{"formula": "VW2CN2", "sg": "Cm", "case": "+1.5% biaxial strain in the (010) plane", "xc": "GGA-PBE", "average DOS within approximately ±0.2 eV of the Fermi level [states/eV per atom]": 0.357, "E_strained − E_unstrained [meV atom⁻¹]": 11.71, "mean in-plane stress σ∥ (positive = tensile) [GPa]": 12.23}